amorphous InGaZnO4 with a low mass density of 5.53 g cm⁻³, O atom (bonded to 2 Ga and 1 Zn; 3.16 Å from the defect) at an O vacancy holding two H (charge +2; as one H on metal and a hydroxyl; the missing O was bonded to 2 In and 2 Zn; nearest metals In at 1.9 Å, In at 2.1 Å, Zn at 2.4 Å, Zn at 3.1 Å and Ga at 3.6 Å) / r2SCAN (remark: such values missed their lab check; a learned potential made the glass) / C_Q (e²qQ/h) of ¹⁷O 5.03 MHz / quadrupolar asymmetry parameter ηQ 0.58